Calculated properties

We ran DFT-r2SCAN on TlY₂PuO₈ (Cmmm) and found that its electron mass (along a) is 25 m_e, its electron mass (along c) is 33 m_e and its electron mass (along b) is 42 m_e. We ran r²SCAN+rVV10 on K2NaInBr6 (P21/c) and found that its electron mass (along b) is 0.62 m_e, its electron mass (at 15° from the normal to the ab plane) is 0.65 m_e and its electron mass (at 15° from a) is 0.80 m_e. We ran DFT-r2SCAN on NaCuHfSeS₂ (Cmcm) and found that its electron mass (along a) is 0.26 m_e, its electron mass (along c) is 3.5 m_e and its electron mass (along b) is 4.9 m_e. When AgCr2PaO8 (I-4m2) is calculated with DFT-r2SCAN, the electron mass (in the ab plane) is 4.4 m_e and the electron mass (along c) is 0.92 m_e. When TlIn2Br2Cl (I4/mmm) is calculated with r²SCAN+rVV10, the electron mass (in the ab plane) is 0.32 m_e and the electron mass (along c) is 0.31 m_e. When Ag(O₂)F₂ (C2/m) is calculated with r²SCAN+rVV10, the electron mass (along b) is 1.3 m_e. We ran r²SCAN+rVV10 on Na₂B₂O₄(OH)₄·6H₂O (P1̄) and found that its electron mass (at 16° from a) is 1.3 m_e, its electron mass (at 14° from [1−10]) is 2.3 m_e and its electron mass (at 5° from the normal to the ab plane) is 4.8 m_e. When Rb₂TlPaTe₄ (P2/m) is calculated with r²SCAN+rVV10, the electron mass (along b) is 3.4 m_e. We ran DFT-r2SCAN on TlCdHfF₇ (Cmcm) and found that its electron mass (along c) is 0.72 m_e, its electron mass (along a) is 1.2 m_e and its electron mass (along b) is 1.2 m_e. We ran r²SCAN+rVV10 on NaTlBeF₄ (P2₁/m) and found that its electron mass (along b) is 0.57 m_e, its electron mass (along a) is 0.96 m_e and its electron mass (normal to the ab plane) is 31 m_e. We ran DFT-r2SCAN on BiSnO₂F (P2₁/m) and found that its electron mass (at 10° from the normal to the bc plane) is 0.49 m_e, its electron mass (along b) is 0.70 m_e and its electron mass (at 10° from c) is 1.0 m_e. We ran r²SCAN+rVV10 on GaHSe (Cm) and found that its electron mass (along b) is 0.31 m_e, its electron mass (along a) is 0.50 m_e and its electron mass (along c) is 4.8 m_e. We ran r²SCAN+rVV10 on K₂Th₂S₅ (Cmce) and found that its electron mass (along c) is 0.56 m_e, its electron mass (along b) is 0.56 m_e and its electron mass (along a) is 9.9 m_e. When Li₄HfRuO₆ (C2) is calculated with DFT-r2SCAN, the electron mass (along b) is 2.3 m_e and the electron mass (along a) is 3.2 m_e. We ran DFT-r2SCAN on Ba₄PdRe₂O₁₂ (C2/m) and found that its electron mass (at 13° from c) is 2.0 m_e, its electron mass (along b) is 2.5 m_e and its electron mass (at 13° from the normal to the bc plane) is 4.0 m_e. We ran r²SCAN+rVV10 on Na₂Mg(H₂P₂O₇)₂·4H₂O (P2₁/m) and found that its electron mass (at 10° from c) is 0.52 m_e, its electron mass (at 10° from the normal to the bc plane) is 0.53 m_e and its electron mass (along b) is 0.55 m_e. We ran r²SCAN+rVV10 on Na3LaNp2Te6 (C2/m) and found that its electron mass (along b) is 0.34 m_e, its electron mass (at 8° from the normal to the bc plane) is 0.50 m_e and its electron mass (at 8° from c) is 0.62 m_e. We ran DFT-r2SCAN on NaZnAlF6 (P-31c) and found that its electron mass (in the ab plane) is 0.57 m_e and its electron mass (along c) is 0.67 m_e. When B₄CO₄ (I4̄) is calculated with DFT-r2SCAN, the electron mass (in the ab plane) is 0.61 m_e and the electron mass (along c) is 0.47 m_e. We ran r²SCAN+U+rVV10 on Ca3MnCl8 (R-3m) and found that its electron mass (in the ab plane) is 0.84 m_e and its electron mass (along c) is 2.1 m_e. When Sr3MnFeO7 (I4mm) is calculated with r²SCAN+U, the electron mass (in the ab plane) is 0.81 m_e and the electron mass (along c) is 3.1 m_e. When CsInGa₂Cl₈ (P3̄) is calculated with r²SCAN+rVV10, the electron mass (in the ab plane) is 0.59 m_e and the electron mass (along c) is 0.62 m_e. When MnH₂CPO₆ (C2/m) is calculated with r²SCAN+U, the electron mass (at 2° from a) is 12 m_e. When Mg₂GaTaN₄ (Pmn2₁) is calculated with DFT-r2SCAN, the electron mass (along c) is 0.94 m_e, the electron mass (along a) is 1.0 m_e and the electron mass (along b) is 3.5 m_e.